DFT results

r2SCAN predicts that an O atom (bonded to 1 In, 1 Ga and 1 Zn; to 1 In, 1 Ga and 2 Zn without the defect; 2.85 Å from the defect) at an O vacancy holding one H (charge -1; as H on metal; the missing O was bonded to 1 In, 1 Ga and 2 Zn; nearest metals Ga at 1.2 Å, Ga at 1.7 Å, Ga at 2.8 Å, Zn at 3.0 Å and In at 3.3 Å) in amorphous phase of InGaZnO$_{4}$ (3 K/ps quench) (remark: not checked against measurements; a learned potential made the glass; it may ionize in a larger cell; metals trap two of the electrons, and in HSE06 such forms are almost never as stable as charge +1; without the cell's charged background, about 0.2 eV higher per unit of positive charge; with the core hole its sign may differ) has an O 1s XPS binding energy shift (initial-state approximation) referenced to the mean of all O sites in the defect-free film of -0.15 eV and a ΔE$_{B}$(O 1s, initial state) with respect to the same site in the defect-free cell of -0.51 eV.